DFT results

According to HSE06, Zn on Si's site in alpha-quartz SiO2 in P3221 (in its lowest form at each charge) (remark: depends on the cell's size; it may have changed its form; not checked against measurements) has a hydrostatic strain-induced shift in formation energy for charge state q = 0 at ΔV/V = +1.5% of -95 meV.

According to r2SCAN+rVV10, scandium-doped wurtzite AlN (16.7% of cation sites) with dopants filling consecutive basal planes in turn (unstrained single-domain Al40Sc8N48 supercell) has a piezoelectric strain coefficient d33 of 7.1 pm/V, a piezoelectric strain coefficient d31 of -2.9 pm/V, a piezoelectric strain coefficient d15 of -3.9 pm/V and an effective d33,f of a film clamped by its substrate, along c of 4.88 pm/V.

According to ωB97M-V//ωB97X-D3(BJ), the gas-phase reaction e + TaCl → Cl⁺ + Ta + 2e (remark: not checked against measurements; a ground state's spin is unsure; an atom's spin-orbit lowering may be too small) has a 0 K thermochemical threshold energy of 17.27 eV.

At the HSE06 on r2SCAN geometries level, Be on In's site at the In core of the 30° Shockley partial in InP in F-43m (Burgers vector 1/6⟨112⟩, line along ⟨110⟩, glide plane (111), core structure: glide set, with its core atoms paired along the line, one defect per 16.7 Å of line) (remark: the same calculation in r2SCAN missed its lab check in Si; includes the potential of a charged line, which depends on the cell) shows an E_b to the dislocation, attraction positive, E_F − E_VBM = 65% of E_g, q = +1 at the core and -1 in the bulk of 0.85 eV and a dislocation binding energy of the defect with charge -1, positive if attractive of 0.01 eV.

According to r2SCAN+rVV10, the reaction Si-O + H2 → Si-H + H-O of one molecule with one Si-O bond in Si42C10O64 model of amorphous silicon oxycarbide containing 9 at.% carbon and no hydrogen (in the activated complex for reaction at Si in 4-fold O coordination, cleaving a typical 1.61 Å bond to O that links 2 Si at an angle of 129°) (remark: the glass is a bond-switching model; the attacked bond doesn't fully break) has a Bader charge on the attacked Si atom of 3.21 e, a Bader charge on the leaving O atom of -1.52 e, a q_Bader(attacking H of the molecule) of -0.59 e and a Bader charge on the transferred H atom of 0.54 e.

According to ωB97X-D3(BJ), the abstraction saddle point of the gas-phase reaction PtCl2(CO)2 + CH3 → PtCl(CO)2 + CH3Cl (on the doublet potential energy surface) has an imaginary frequency magnitude of 488 1/cm, a sum of Hirshfeld atomic charges Σq over the fragment from reactant 1 of -0.07 e and a net spin population (α − β) on the first reactant moiety of 0.41.

At the r2SCAN+rVV10 level, a Cl atom (in Cl4W; bonded to W; one of 2 alike) of reacted WCl6 (split into Cl4W (on Al and Ru) and 2 × Cl (on Al and Ru)) on bare RuAl(110) surface (surface coverage 1.00 nm⁻²) (remark: other products may be lower) shows a chlorine–tungsten bond length of 2.27 Å and a height above the topmost non-hydrogen atom of the adsorbate-free surface of 3.3 Å.

According to rev-vdW-DF2, the Si2Cl6/C54-TiSi2(001) adsorption system with a bare substrate (coverage 0.64 per nm², reacted: split into Si2Cl2 (on Si and Ti), 3 × Cl (on Ti) and Cl (on Si and Ti), 4 Si-Cl bonds opened) (remark: not checked against measurements; the thin slab distorts; the surface is metastable, as it has a lower form; other products may be lower) has a reactive chemisorption energy, gas-phase reference (negative = exothermic) of -4.82 eV.

According to rev-vdW-DF2, SiClCH2CHCH2 adsorption on Si-terminated MnP-type RhSi(011), axes ordered b < a < c (remark: this method missed its lab check) has a reaction energy of formation from gaseous CH4, SiH4, HCl and H2 of 0.31 eV.

According to r2SCAN + SOC, Zr5NiSb3 in P6_3/mcm (crystal structure from r2SCAN) has a G/A (ballistic) across (0001) of 0.605 ×10¹⁵ S/m², a G/A (ballistic) across (10-10) of 0.258 ×10¹⁵ S/m², a G/A (ballistic) across (11-20) of 0.260 ×10¹⁵ S/m² and a G/A (ballistic) across (10-11) of 0.516 ×10¹⁵ S/m².

According to r²SCAN, a Zn atom (bonded to 4 O; 3.67 Å from the defect) at interstitial H (charge -1; as H on metal; nearest metals In at 1.8 Å, In at 2.0 Å, In at 2.8 Å, In at 3.0 Å and In at 3.4 Å) in amorphous In-Ga-Zn-O (In:Ga:Zn = 3:1:2) (remark: such values missed their lab check; a learned potential made the glass; usually not the lowest form at this charge; includes a lasting rearrangement of the glass; the sign means little, as η is near 1) has a nuclear quadrupole coupling constant C_Q of ⁶⁷Zn of 10.9 MHz and an asymmetry parameter of the nuclear quadrupole interaction of 0.98.

According to ωB97X-D3(BJ), gaseous HN3⁻ (doublet, anion of: hydrazoic acid) (remark: the ion is at best metastable) has a shortest N–N bond length of 1.193 Å, a longest N–N bond distance of 1.341 Å and a bond length between N and H of 1.021 Å.

At the ωB97M-V//ωB97X-D3(BJ) level, the dissociative attachment process e + TeHBr → Br⁻ + TeH in the gas phase (remark: not checked against measurements) shows a 0 K thermochemical threshold energy of -1.30 eV.

At the ωB97X-D3(BJ) level, the abstraction reaction SiH2Cl2 + Cl → SiHCl2 + HCl in the gas phase shows a 298 K reaction entropy at 1 bar of 31.4 J/(mol K) and a ΔZPE_rxn of -7.1 kJ/mol.

At the rev-vdW-DF2//r2SCAN+rVV10 level, the ligand transfer Cl* + Hacac → acac* + HCl, which hands acac to a top Cu atom (originally bonded to 3 Cl) on (110)-oriented CuCl surface (simulation cell with a 1.60 nm² cross-section parallel to the surface) (remark: r2SCAN+rVV10 missed its lab check on barriers; a lower path may exist; the product has a lower form; the whole slab distorted, so it may not be the real surface) shows an overall energy barrier, desorption included (largest energy rise from any state to any later state) of 1.80 eV.

According to RPBE on rescaled rev-vdW-DF2 geometries, P_Ta in ε-TaN(10-11) (N termination, site depth 0.6 Å) (phosphorus relaxes away from the ideal site) (remark: the same calculation in rev-vdW-DF2 missed its lab check on pure metals) has an E_subst for P replacing Ta, with μ(P) = E(PH3, gas) − (3/2)E(H2, gas) and μ(Ta) = E(solid Ta) per atom of 0.95 eV.

According to LAK on r2SCAN geometries, an In atom (bonded to 5 O; to 6 O without the defect; 2.50 Å from the defect) at an O vacancy holding two H (charge +2; as one H on metal and a hydroxyl; the missing O was bonded to 2 In, 1 Ga and 1 Zn; nearest metals Ga at 1.8 Å, In at 2.2 Å, Zn at 2.5 Å, In at 2.5 Å and In at 3.6 Å) in amorphous In-Ga-Zn oxide (In:Ga:Zn = 2:3:1) (remark: such values missed their lab check, which had only other elements; a learned potential made the glass) has a C_Q (e²qQ/h) of ¹¹⁵In of 211 MHz.

At the DD-PBE0 level, N on O's site in amorphous In-Zn oxide (In:Zn = 1:1) (at an O site originally bonded to Zn at 1.87 Å, Zn at 1.95 Å, In at 2.03 Å) (remark: a learned potential made the glass; not checked against measurements, and a related check on crystals missed; one site in one model) shows a reaction energy for filling the oxygen vacancy with ½N2 (charge state 0 → -1, Fermi level at the CBM, negative if favorable) of 1.33 eV and a reaction energy for filling the oxygen vacancy with ½N2 (charge state +2 → -1, Fermi level at the CBM, negative if favorable) of 0.55 eV.

According to r2SCAN with HSE06 band edges, interstitial W in corundum-type Ga2O3 (remark: a lower state may be missing; spin-orbit coupling matters here, and is left out; less sure for a partly filled d or f shell; an unsure finite-size correction; the host's gap may be too narrow) has a transition level ε(6+/5+) measured from the VBM of 2.09 eV, a transition level ε(6+/5+) measured down from the CBM of 2.55 eV, a transition level ε(5+/4+) measured from the VBM of 2.35 eV and a transition level ε(5+/4+) measured down from the CBM of 2.29 eV.

At the r2SCAN with half a core hole level, an O atom (neighbours Ga at 1.86 Å (which has 4 O), In at 2.13 Å (5 O), In at 2.23 Å (5 O), In at 2.31 Å (6 O); 2.62 Å from the defect) at an O vacancy (charge +2; the missing O was bonded to 1 In and 2 Ga; nearest metals Ga at 2.0 Å, In at 2.4 Å, Ga at 2.6 Å, Zn at 2.6 Å and In at 3.2 Å) in amorphous In-Ga-Zn-O (In:Ga:Zn = 1:2:1) (broadening width 1 eV, energies corrected to reproduce the experimental peak in ZnO) (remark: not checked against measurements; a learned potential made the glass; includes a lasting rearrangement of the glass) shows a X-ray absorption cross-section σ at O K-edge peak 1 of 2 of 0.98 Mb and a σ_abs at O K-edge peak 2 of 2 of 1.08 Mb.

According to scalar-relativistic MP2, the Al + Ar system (two neutral atoms in free space) (head-on approach along the lowest potential curve found, at the stated c.m. energy) (remark: not checked against measurements; less sure, as one determinant describes the pair poorly) has a minimum internuclear distance at a collision energy of 3000 eV of 0.2545 Å.

At the scalar-relativistic CCSD(T) level, the P + Lu system (two neutral atoms in free space) (lowest potential curve found, separated-atom asymptote set to zero) (remark: not checked against measurements) shows an interaction energy ΔE_int at 1 Å of 120.7 eV, an interaction energy ΔE_int at 1.1 Å of 76.70 eV, an interaction energy ΔE_int at 1.2 Å of 48.73 eV, an interaction energy ΔE_int at 1.3 Å of 31.24 eV, an interaction energy ΔE_int at 1.5 Å of 12.98 eV and an interaction energy ΔE_int at 1.6 Å of 7.914 eV.

At the r²SCAN level, La2Sn5 in Cmmm (after r2SCAN structural relaxation, unit cell with a < c < b) shows a G/A (ballistic) across (001) of 0.303 ×10¹⁵ S/m², a G/A (ballistic) across (100) of 0.326 ×10¹⁵ S/m², a G/A (ballistic) across (010) of 0.195 ×10¹⁵ S/m², a G/A (ballistic) across (110) of 0.325 ×10¹⁵ S/m², a G/A (ballistic) across (101) of 0.302 ×10¹⁵ S/m² and a G/A (ballistic) across (011) of 0.302 ×10¹⁵ S/m².

According to transition-state theory on r2SCAN+rVV10, tetrakis(dimethylamido)titanium adsorbed on amorphous HfO2 with 6.7 OH per 100 Å² of surface (1.19 nm² surface unit cell, gas-phase pressure of 10 Pa) (remark: not checked against measurements; includes a rearrangement of the surface; one patch of a glass that a learned potential made) has a log10 θ_mol,eq (fractional, non-reactive) at 250 °C of -2.7.

According to rev-vdW-DF2, the loss of one Cl atom from adsorbed MoOCl4 to the Mo(110) surface, leaving MoOCl3* and Cl* (remark: the saddle has no imaginary mode on a rigid slab; it probably has a faster way to split; the saddle is mainly another motion than the bond's breaking) has a Mo–Cl distance in the transition state, breaking bond of 2.58 Å, a q_Bader(ads) at the TS of -2.28 e and a zero-point energy contribution to the forward activation barrier of 0.00 eV.

At the transition-state theory on optB88-vdW//r2SCAN+rVV10 level, tricarbonyl(1,3-cyclohexadiene)ruthenium adsorbed on a full inhibitor layer of butylphosphonic acid (bound by BuPO3H2 → PC4H10O3* + ½ H2; 5.6 per nm²), less one molecule per cell, on bare TiN(100) surface (cell footprint 1.78 nm²) (remark: not checked against measurements; with estimated vibrations) shows a lg(k_des/s⁻¹), molecular desorption, T = 150 °C of 10.3, a lg(k_des/s⁻¹), molecular desorption, T = 250 °C of 11.8 and a lg(k_des/s⁻¹), molecular desorption, T = 350 °C of 12.8.

At the r2SCAN+rVV10 level, a surface N atom (bonded to 3 Si, and to Ru of the adsorbate; 1.1 Å below the adsorbate-free surface's top heavy atom) beside the adsorbed product of the step N-H* + Ru(EtCp)2 → N-Ru(EtCp)* + EtCpH on Si3N4(0001) (β phase, NH2: 6.0 nm⁻², NH: 6.0 nm⁻²) (surface coverage 0.67 nm⁻²) (remark: the product may have lower forms) shows a shortest N–Si bond length of 1.77 Å, a largest bonded N–Si distance of 1.78 Å and a distance from surface N to the bonded Ru atom of the adsorbate of 2.51 Å.

At the LC-ωPBE-D3(BJ)/SMD//B3LYP-D4 level, the aq. reaction producing SiH3(NH2) + Si(OH)(NH2)(NHSiH3)2 from Si(NH2)(NHSiH3)3 + H2O (1 molar in pure water, molecules treated as undissociated, explicit solvent omitted) (remark: checked against only a few measurements) shows a Gibbs free energy change for the reaction at 25 °C of -31.7 kJ/mol.

At the HSE06 level, the As-Pt pair (As_Si–Pt_Si) in Si (charge 0, spin 1/2, about Cs symmetry, nucleus: Si with 4 Si at 2.35 to 2.36 Å, 5.95 Å from the atom with the most spin, mean of 2 alike) (remark: the isotropic part lacks core polarization) shows a smallest-magnitude principal value of the ²⁹Si hyperfine tensor of -25.8 MHz, an intermediate-magnitude principal value of the ²⁹Si hyperfine tensor of -26.5 MHz and a ²⁹Si HF tensor principal value A_ii (largest in magnitude) of -39.3 MHz.

At the r2SCAN+rVV10 level, t-phase HfO2 (P42/nmc) with 6.25% Al (cation-site basis) and 1.56% compensating O vacancies (O-site basis) (-1% biaxial strain relative to the polar phase's (111) plane, lowest-energy orientation for this phase, one Hf30Al2O63 SQS cell) (remark: the tetragonal cell is distorted, and is tetragonal only on average) shows a density ρ of 10.124 g/cm3 and an effective IR-active phonon frequency of 265 1/cm.

According to CCSD(T) with measured sublimation enthalpies, the reaction Rh(Me-amd)(CO)2(g) + 2 (CH3)2NNH2(g) → Rh(s) + 2 CH3NCH2(g) + 4 HCN(g) + 2 CO(g) + 11/2 H2(g) (Me-amd: N,N'-dimethylacetamidinate) has an enthalpy of reaction at 298 K of 5.40 eV.

According to CCSD(T)//ωB97X-D3(BJ), gaseous TiClBr2 (name: dibromochlorotitanium) (remark: not checked against measurements) has a vertical electron affinity (VEA) of 1.76 eV, an adiabatic electron affinity EA_ad of 2.13 eV and an anion vertical electron detachment energy (VEDE) of 2.60 eV.